amorphous InGaZnO4 cooled from the melt at 270 K/ps, O atom (of a hydroxyl; neighbours Zn at 1.95 Å (which has 4 O), Zn at 2.24 Å (5 O), In at 2.25 Å (6 O); H at 0.967 Å; 0.97 Å from the defect) at interstitial H (charge -1; as a hydroxyl; nearest metals Zn at 2.4 Å, Zn at 2.4 Å, In at 2.5 Å, Ga at 2.6 Å and In at 2.6 Å) by LAK on r²SCAN geometries (remark: such values missed their lab check; a learned potential made the glass; metals trap two of the electrons, and in HSE06 such forms are almost never as stable as charge +1) → ¹⁷O quadrupolar coupling constant C_Q -6.61 MHz, electric-field-gradient (EFG) asymmetry η 0.25